First-principles data

With PBEsol, we obtain for WNi (P4/mmm) (remark: without LO-TO splitting) a top zone-centre optical mode of 226 cm^-1.
Calculations on Zr$_2$IrNi$_3$ (R$\bar{3}$m) with SevenNet-0 (machine-learned potential) yield a second-order elastic constant C$_{44}$ of 40.48 GPa, a ν (Hill average) of 0.377, a v$_L$ (polycrystal) of 4.884 km/s, a v$_t$ (polycrystal) of 2.169 km/s and a θ$_D$ from elastic constants of 297.5 K.
Calculations on GaAl$_4$PSb$_4$ (R3m) ((0001) in-plane biaxial strain of +1%) with r2SCAN yield a lowest zone-center optical phonon frequency (negative if imaginary) of 39.53 cm^-1.
Calculations on Ti6CN5 (R32) with PET-OMat-S (machine-learned potential) yield a G$_H$ of 143.6 GPa, a Hill-averaged Young's modulus of 360.6 GPa, a second-order elastic constant C$_{11}$ of 477.4 GPa, a second-order elastic constant C$_{12}$ of 105.4 GPa, a second-order elastic constant C$_{13}$ of 97.13 GPa and a second-order elastic constant C$_{33}$ of 685.0 GPa.